| Compound | Symmetry | Functional | Remark | Result |
|---|---|---|---|---|
| trigonal Ba2PI | P-3m1, trigonal | TASK | - | hole eff. mass (directional harmonic avg.) 2.201 m₀ |
| tetragonal Pb4ZnSe2Te3 | I-4m2, tetragonal | GGA-PBEsol | doubtful: the gap is so narrow that the bands may be inverted | hole eff. mass (directional harmonic avg.) 0.524 m₀ |
| cubic AgSc5S8 | F-43m, cubic | LDA | - | hole eff. mass (directional harmonic avg.) 0.791 m₀ |
| K2O | P42/mnm | PBEsol+D3(BJ) | doubtful | hole eff. mass (directional harmonic avg.) 2.696 m₀ |
| monoclinic Al2GaB2N5 | Cm, monoclinic | GGA-PBEsol | doubtful | hole eff. mass (directional harmonic avg.) 0.830 m₀ |
| GeSnS2Se2 | Cm | GAM | doubtful | hole eff. mass (directional harmonic avg.) 0.628 m₀ |
| Hf2ZrSeS5 | Cm | GGA-PBEsol | - | hole eff. mass (directional harmonic avg.) 0.539 m₀; VRH shear modulus G 32.41 GPa; Young's modulus E in the Hill approximation 79.22 GPa; highest Γ-point phonon frequency of the simulation cell 387.9 cm^-1; formation energy referenced to the Cm phases of Hf2ZrS6 and Hf2ZrSe6 0.329 meV per atom; Poisson's ratio ν_H in the Hill approximation 0.222 |
| KRb2InF4 | Pm | TASK | - | hole eff. mass (directional harmonic avg.) 1.205 m₀ |
| tetragonal ZnBeS2 | I-42d, tetragonal | GGA-PBEsol | - | hole eff. mass (directional harmonic avg.) 0.592 m₀; VRH shear modulus G 47.95 GPa; Young's modulus E in the Hill approximation 121.7 GPa; stiffness matrix element C11 132.7 GPa; stiffness matrix element C12 67.00 GPa |
| monoclinic Zn3AsI3 | Pm, monoclinic | r²SCAN | - | hole eff. mass (directional harmonic avg.) 0.345 m₀ |
| KCdCl2Br | P4/mmm | LDA (VWN) | doubtful | hole eff. mass (directional harmonic avg.) 0.532 m₀ |
| rhombohedral Zn2KBS3Cl2 | R32, rhombohedral | GGA-PBEsol | doubtful | hole eff. mass (directional harmonic avg.) 1.018 m₀ |
| Sr3Sc2Au2O5Se2 | I4/mmm | r²SCAN | - | hole eff. mass (directional harmonic avg.) 0.791 m₀ |
| triclinic ordered MgAs0.5P3.5 | P1, triclinic | TPSS | - | hole eff. mass (directional harmonic avg.) 0.360 m₀; formation energy referenced to the P21/c phases of MgP4 and MgAs4 13.52 meV per atom |
| BeCdHgSe3 | P3m1 | r²SCAN | - | hole eff. mass (directional harmonic avg.) 0.222 m₀ |
| K2TeI6 | Fm-3m | EV93 | doubtful | hole eff. mass (directional harmonic avg.) 1.582 m₀ |
| MgGaAlSe2STe | P1 | PBEsol+D3 | doubtful | hole eff. mass (directional harmonic avg.) 0.421 m₀ |
| CuAgCdSnS4 | I-4 | mBJ | - | hole eff. mass (directional harmonic avg.) 0.578 m₀ |
| trigonal SnScRbBr6 | P312, trigonal | r²SCAN | doubtful | hole eff. mass (directional harmonic avg.) 5.546 m₀ |
| cubic La2BaSe4 | Fd-3m, cubic | r2SCAN+D3(BJ) | - | hole eff. mass (directional harmonic avg.) 0.929 m₀ |
| orthorhombic ordered In0.5Ga0.5Se | Pmn21, orthorhombic | LDA | - | hole eff. mass (directional harmonic avg.) 0.302 m₀ |
| Al2B4AsP3Sb2 | Cm | GGA-PBEsol | - | hole eff. mass (directional harmonic avg.) 0.281 m₀; VRH shear modulus G 73.23 GPa; Young's modulus E in the Hill approximation 178.1 GPa; highest Γ-point phonon frequency of the simulation cell 704.3 cm^-1; formation energy referenced to the P3m1 phases of AlB2P2Sb and AlB2As2Sb -23.14 meV per atom; Poisson's ratio ν_H in the Hill approximation 0.216 |
| monoclinic ordered Mg0.2Zn0.8Te0.4Se0.6 | Cm, monoclinic | GGA-PBEsol | doubtful: two programs disagree under PBEsol | hole eff. mass (directional harmonic avg.) 0.239 m₀ |
| rhombohedral TiLu2MgO6 | R-3, rhombohedral | HLE16 | - | hole eff. mass (directional harmonic avg.) 1.142 m₀ |
| CoCr2SnO6 | R3 | HISS | doubtful | hole eff. mass (directional harmonic avg.) 6.060 m₀ |
| KRbZrClI3Br2 | P1 | r²SCAN | doubtful | hole eff. mass (directional harmonic avg.) 1.521 m₀ |
| monoclinic AlTaSeCl4 | C2, monoclinic | GGA-PBEsol | - | hole eff. mass (directional harmonic avg.) 0.385 m₀ |
| monoclinic PdKCsI2Cl2 | P2/m, monoclinic | WC | - | hole eff. mass (directional harmonic avg.) 1.633 m₀ |
| monoclinic AgYS2 | C2, monoclinic | GGA-PBEsol | - | hole eff. mass (directional harmonic avg.) 0.588 m₀; VRH shear modulus G 27.36 GPa; Young's modulus E in the Hill approximation 73.29 GPa; Poisson's ratio ν_H in the Hill approximation 0.339; longitudinal wave velocity of the polycrystalline aggregate 4.696 km s⁻¹ |
| hexagonal Zn2MgSe3 | P63mc, hexagonal | GGA-PBEsol | - | hole eff. mass (directional harmonic avg.) 0.312 m₀; VRH shear modulus G 21.53 GPa; Young's modulus E in the Hill approximation 57.44 GPa; stiffness matrix element C11 88.94 GPa; stiffness matrix element C12 44.90 GPa |
| MoSnS2Te2 | C2 | r²SCAN | - | hole eff. mass (directional harmonic avg.) 0.358 m₀ |
| monoclinic ordered GaTe0.5S0.5 | C2/m, monoclinic | rVV10 | doubtful: the gap is so narrow that the bands may be inverted | hole eff. mass (directional harmonic avg.) 0.126 m₀ |